First-principles data

Within PBEsol ΔSCF on r2SCAN+rVV10 geometries, a surface Zn atom (bonded to 3 O, and to N of the adsorbate; 1.7 Å below the adsorbate-free surface's top heavy atom) beside intact adsorbed aniline on clean amorphous InGaZnO4 surface (adsorbed at an areal density of 0.86/nm²) (remark: its lab check passed, but had no case like this; one small patch, and a learned potential made the glass; its calibration, in a metal, may not carry over) is found to have a Zn 2p3/2 binding energy (referenced to the vacuum level of the adsorbate-free surface, calibrated to one measured line) of 1027.30 eV.